Calculated properties

When gaseous ScCl3(PMe3) (name: trichloro(trimethylphosphine)scandium) is calculated with ωB97M-V//ωB97X-D3(BJ), the P 3p share of the orbital emptied by vertical ionization is 43 %, the Cl 3p share of the orbital emptied by vertical ionization is 18 %, the Sc 3d share of the orbital emptied by vertical ionization is 12 %, the C 2p share of the orbital emptied by vertical ionization is 9 %, the H 1s share of the orbital emptied by vertical ionization is 7 % and the P 3s share of the orbital emptied by vertical ionization is 5 %.
When P trapped at a vacancy of Al in Ti2AlC in P63/mmc (P next to 6 Ti and 6 Al, including the vacancy's formation, P taken from PH3 with release of H2, removed Al referred to the pure element) is calculated with r2SCAN (remark: not checked against measurements), the solution energy (without zero-point energy) is -0.72 eV and the solution energy (with zero-point energy) is -0.93 eV.
When a nearest-neighbor Mg_Al–Y_Al pair in AlN (charge +1, spin 1, about C1 symmetry, nucleus: N with 2 Al at 1.88 to 1.91 Å, 1 Mg at 2.10 Å and 1 Y at 2.19 Å, with the most spin) is calculated with PBEsol on HSE06 geometries, the isotropic ¹⁴N hyperfine coupling a is 9.14 MHz, the axial ¹⁴N hyperfine coupling b (A∥ = a + 2b) is 10.7 MHz, the quadrupole coupling eQVzz/h of ¹⁴N is 2.84 MHz and the net spin on the atom (in its Voronoi cell) is 0.538 electrons.
We ran LAK on r²SCAN geometries on a Zn atom (bonded to 4 O at 1.89 to 2.03 Å) in amorphous oxide with a metal composition of In:Ga:Zn = 3:1:1 (quenched sample no. 6, free of defects) (remark: such values missed their lab check; a learned potential made the glass) and found that its quadrupole coupling C_Q of ⁶⁷Zn is 28.4 MHz.
When the etch step (*Ge)GeBr3 + Br(g) → *Ge• + GeBr4(g) (Br• breaking the last Ge-Ge back bond; once the site has reacted with 2 HBr) on dimer-reconstructed Ge(100)-(2×1) surface with each dimer atom capped by one H (1.28 nm² surface cell) is calculated with RPBE//r²SCAN+rVV10 (remark: r2SCAN+rVV10 missed its lab check on barriers; a barrierless path may exist; its electronic state is in doubt; semilocal DFT tends to lower or remove radicals' barriers; without the halogen atom's spin-orbit coupling), the transition-state energy (relative to the separated reactants) is -0.28 eV.
We ran HSE06 on a nearest-neighbor Hf_Si–O_i pair in β-Si3N4 (charge -1, spin 1/2, about C1 symmetry, nucleus: Hf with 4 N at 1.99 to 2.08 Å and 1 O at 2.04 Å, part of the defect, 2.04 Å from the atom with the most spin) (remark: this charge is never the stable one; the isotropic part lacks core polarization) and found that its isotropic ¹⁷⁷Hf hyperfine coupling a is -30.6 MHz and its axial ¹⁷⁷Hf hyperfine coupling b (A∥ = a + 2b) is 1.54 MHz.
We ran CCSD(T)//ωB97X-D3(BJ) on the reaction SnCl4(OH2)(g) + e⁻ → SnCl3(OH2)⁻(g, weakly bound fragment complex) + Cl(g) (remark: not checked against measurements) and found that its thermochemical threshold energy at 0 K is -0.69 eV.
When a 6-atom Ta cluster on bare CoSi2(111), ending in a Si-Co-Si trilayer (lowest form found, unreacted with the surface) is calculated with RPBE (remark: the same calculation in r2SCAN+rVV10 missed its lab check; a much lower form may have been missed; a larger cell may hold a lower, longer shape; rests on an intact structure that is metastable against reacting with the surface; the heaped form may be barely stable, or a saddle), the energy to split into adsorbed clusters of 3 and 3 atoms is -0.46 eV.
When a Ga atom (bonded to 5 O at 1.86 to 2.06 Å) in amorphous indium gallium oxide with an atomic In:Ga ratio of 1:5 (quenched sample no. 6, free of defects) is calculated with LAK on r²SCAN geometries (remark: such values missed their lab check; a learned potential made the glass), the quadrupole coupling C_Q of ⁷¹Ga is 10.7 MHz.
We ran harmonic transition-state theory on optB88-vdW//rev-vdW-DF2 on the reaction AlH3(N(CH3)3)* → AlH3* + N(CH3)3* on Mo(110) precovered with 2.3 (Cp) per nm² (1.75 nm² cell) (remark: the same calculation in rev-vdW-DF2 missed its lab check on clean surfaces' barriers; it may split as it lands; may be too fast, as any rise to the separated fragments isn't counted) and found that its log10 of the forward rate constant in s⁻¹ (200 °C) is 4.7, its log10 of the forward rate constant in s⁻¹ (300 °C) is 6.3 and its log10 of the forward rate constant in s⁻¹ (400 °C) is 7.4.
When OH adsorbed on Al/Ru-terminated RuAl(110) (surface cell area 1.01 nm²) is calculated with rev-vdW-DF2 (remark: the surface itself rearranges), the work function (13.8 per nm²) is 3.74 eV, the mean Bader charge per adsorbate (13.8 per nm²) is -0.76 e, the work function (15.8 per nm²) is 3.77 eV and the mean Bader charge per adsorbate (15.8 per nm²) is -0.78 e.
When an ordered monolayer of the phosphonic acid C11H26NO3P (R-PO(OH)2 → RPO3H* + ½ H2, R = 11-aminoundecyl) on bare W(110) (3.54 molecules per nm², 1 per cell) is calculated with rev-vdW-DF2 (remark: this kind of calculation missed its lab check; such tilts were far too large), the tilt of the tails from the surface normal is 51 degrees.
We ran HISS on an O vacancy with added F near the interface of orthorhombic Hf0.5Zr0.5O2(100) on amorphous SiO2 (within non-crystalline SiO2, 1.9 Å from interface no. 1) (remark: one site in one model; not checked against measurements) and found that its passivation reaction energy (negative if exothermic) exchanging atoms with F2 molecules (Fermi level at mid-gap of orthorhombic Hf0.5Zr0.5O2) is -4.37 eV and its passivation reaction energy (negative if exothermic) from HF, releasing 1/2 H2 (Fermi level at mid-gap of orthorhombic Hf0.5Zr0.5O2) is -1.33 eV.
We ran optB88-vdW on rev-vdW-DF2 geometries on an ordered monolayer of the amine C10H6F17N (R-NH2 → RNH2*, R = 1H,1H,2H,2H-perfluorodecyl) on clean Co(0001) (2.72 molecules per square nanometre, with 1 in the computational cell) (remark: not checked against measurements; uncertain by about 0.2 μB) and found that its change in the ferromagnetic slab's spin moment on coating is -0.4 μB per molecule.
When vacancy-assisted Ag migration in NbAl3 in I4/mmm, no. 139 (substitutional on the Al site, paired with V_Al) is calculated with optB86b-vdW on r²SCAN geometries (remark: not checked against measurements; activation energies built on it missed their lab check), the migration barrier (within the (001) plane) is 1.40 eV, the upper bound on the migration barrier (in all three dimensions) is 1.54 eV and the top of the highest hop in which the guest moves (above the lowest guest-vacancy pair) is 1.41 eV.
We ran RPBE on an ordered alloy with Al substituting for 1 of 8 Ti atoms in TiN in Fm-3m, no. 225 (neutral Ti7AlN8 cell of symmetry Fm-3m) and found that its mean lattice constant a (of the host's cell) is 4.255 Å.
We ran r²SCAN ΔSCF on r²SCAN+rVV10 geometries on an F atom (bonded to Al of the surface; one of 2 alike) of reacted XeF2 (split into Xe (with no bond to the surface) and 2 × F (on Al)) on clean Al(111) (θ = 0.91 nm⁻²) (remark: its lab check passed, but had no case like this; other products may be lower) and found that its core-level F 1s binding energy (from the Fermi level, calibrated to one measured line) is 683.82 eV.
We ran r2SCAN on Zr substituting for Hf at the (101) twin boundary in monoclinic HfO2 (charge 0, one solute atom per 0.82 nm²) (remark: not checked against measurements) and found that its Rice-Wang change in the work of separation per solute atom (negative if embrittling) (solute at its most stable site on either fracture surface) is -0.05 eV, its change in the work of separation per area (solute at its most stable site on either fracture surface) is -0.01 J/m² and its free-surface segregation energy from a substitutional site in bulk HfO2 (negative if bound) (solute at its most stable site on either fracture surface) is -0.10 eV.
When an O atom (bonded to C and Ti, and to Ir of the surface; one of 3 alike) of intact adsorbed Ti(OMe)4 on (111) surface of iridium with 25% of its fcc hollows occupied by oxygen in a 2×2 superstructure (θ = 0.98 nm⁻²) is calculated with RPBE ΔSCF on r²SCAN+rVV10 geometries (remark: not checked against measurements; a bond of the surface opens), the core-level O 1s binding-energy shift (relative to O bonded to C and Ti in gaseous Ti(OMe)4, after adding the adsorbate-free surface's work function) is -0.47 eV.
We ran r²SCAN+rVV10 on one Se atom on free-standing graphene with a divacancy (remark: r2SCAN+rVV10 missed the one such barrier measured; bonds of the sheet break open; only between two bound sites, not for getting free) and found that its barrier to pass through the sheet from where it lands is 0.12 eV.
We ran LAK with a full core hole on r²SCAN geometries on an O atom (neighbours Ga at 2.10 Å (which has 5 O), In at 2.13 Å (6 O), In at 2.15 Å (6 O), In at 2.22 Å (6 O)) in amorphous indium gallium oxide with an atomic In:Ga ratio of 2:1 (defect-free quenched configuration #5, spectral broadening 1 eV, measured ZnO peak used as the energy calibration standard) (remark: such values missed their lab check; a learned potential made the glass) and found that its onset of the O K-edge absorption (where the cross-section reaches 0.25 Mb) is 531.94 eV, its centroid of the O K-edge absorption (over 528 to 548 eV) is 538.44 eV, its peak energy of the O K-edge absorption (1st of 3 peaks) is 533.9 eV, its peak energy of the O K-edge absorption (2nd of 3 peaks) is 536.6 eV and its peak energy of the O K-edge absorption (3rd of 3 peaks) is 539.3 eV.
When a C dangling bond (backed by three Si) with Al in place of the C near the interface of SiO2 on the polar faces of 4H-SiC (0.9 Å into the 4H-SiC from interface 2, the C face, (000-1), of 4H-SiC against SiO2) is calculated with HSE06 (remark: one site in one model; its depth differs with its charge; this method missed its lab check), the isotropic Al-27 hyperfine coupling of the atom with the most spin (charge state +3) is 1868.2 MHz.
When an O atom (bonded to 2 In and 2 Zn at 1.95 to 2.48 Å) in amorphous indium zinc oxide with an atomic In:Zn ratio of 1:2 (quenched sample no. 6, free of defects) is calculated with r²SCAN with semicore states (remark: such values missed their lab check; a learned potential made the glass), the quadrupole coupling C_Q of ¹⁷O is 2.04 MHz.
We ran rev-vdW-DF2//r²SCAN+rVV10 on the etch step Br2(g) → Br (on a further H) + Br (on a further Si), with the surface's Si-Si and Si-H parted, which frees HBr, with the surface's Si-H formed (the first reaction of Br2 near the Si-Si back bond of (*Si)2SiBr2; once the site has reacted with 1 HBr) on Si(111) with every top Si atom bearing a single H (1.15 nm² surface cell) (remark: r2SCAN+rVV10 missed its lab check on barriers; another bond may react more easily) and found that its activation barrier (from the adsorbed state) is 0.72 eV, its transition-state energy (relative to the separated reactants) is 0.30 eV, its reverse barrier is 0.40 eV and its overall barrier (largest rise from any state to a later one) is 0.72 eV.
When the reaction Co(CH3CH(CH2)CH3)(tmeda)Cl* → Co(tmeda)Cl* + CH3CH(CH2)CH3* on Al/Co-terminated CoAl(110) (tmeda: tetramethylethylenediamine) is calculated with harmonic transition-state theory on rev-vdW-DF2 (remark: this method missed its lab check on barriers; no saddle was found on the path; further bonds break past the saddle), the log10 of the backward rate constant in s⁻¹ (300 °C, per site at unit coverages) is 7.3.
We ran PBEsol on r²SCAN geometries on Be_Al in ScAl in Pm-3m, no. 221 (remark: not checked against measurements) and found that its solution energy (against bulk Be and bulk Al) is 0.78 eV.
We ran G0W0@ωB97X-D3(BJ)//ωB97X-D3(BJ) on gaseous dmae (name: 2-dimethylaminoethoxyl radical) (remark: not checked against measurements) and found that its binding energy of occupied level 7 (counted from the highest, with levels of like energy grouped) is 13.4 eV, its binding energy of occupied level 8 (counted from the highest, with levels of like energy grouped) is 13.5 eV, its binding energy of occupied level 9 (counted from the highest, with levels of like energy grouped) is 13.5 eV, its binding energy of occupied level 10 (counted from the highest, with levels of like energy grouped) is 14.0 eV, its binding energy of occupied level 11 (counted from the highest, with levels of like energy grouped) is 14.5 eV and its binding energy of occupied level 12 (counted from the highest, with levels of like energy grouped) is 15.1 eV.
When the etch step (*O)SiCl3 + HCl(g) + H2O(g) → *OH + H2O(g) + SiCl4(g) (HCl breaking the last Si-O back bond, with H2O as the proton's relay; once the site has reacted with 2 HCl) on α-cristobalite SiO2(101) at a single-silanol coverage of 4.9 groups/nm² (1.63 nm² surface cell) is calculated with rev-vdW-DF2//r²SCAN+rVV10 (remark: r2SCAN+rVV10 missed its lab check on barriers; a higher saddle may lie on the way; the saddle covers only a later part of the step; the saddle covers only part of the step), the transition-state energy (relative to the separated reactants) is 0.70 eV and the reverse barrier (from the adsorbed products) is 1.27 eV.
When SiHMe3 adsorbed on Si0.5Ge0.5(100), with OH on each dimer's Si and H on its Ge, on alternate sides of the row (coverage 0.82 per nm², intact) is calculated with r²SCAN+rVV10 (remark: one random arrangement of the alloy; at best metastable, as a reacted form is lower in r2SCAN+rVV10), the net Bader charge on the adsorbate is 0.01 e and the vacuum level shift on adsorption is -0.03 eV.
When a missing O atom with added F near the Al2O3-on-In-terminated-InP(001) interface (0.1 Å into the amorphous Al2O3 from interface 1, the upper cation-terminated (001) face of InP against Al2O3) is calculated with HSE06 (remark: one site in one model), the net spin moment (charge state -1) is 0.00 μB, the length of the F atom's shortest bond, to Al (charge state -1) is 1.725 Å and the intrinsic atomic orbital (IAO) charge of the F atom (charge state -1) is -0.51 e.
When a nearest-neighbor Zr_Y–O_i pair in cubic Y2O3 (charge -2, C1 symmetry, local vibrational mode: the 2nd highest of 2) is calculated with PBEsol at r²SCAN's lattice (remark: its lab check passed, but had no case like this; may lie within the host's longitudinal optical band), the harmonic wavenumber is 605 cm-1.
When gaseous TaCl4(NiPr2) (name: tetrachloro(diisopropylamido)tantalum) is calculated with G0W0@ωB97X-D3(BJ)//ωB97X-D3(BJ) (remark: not checked against measurements), the binding energy of occupied level 31 (counted from the highest, with levels of like energy grouped) is 28.6 eV.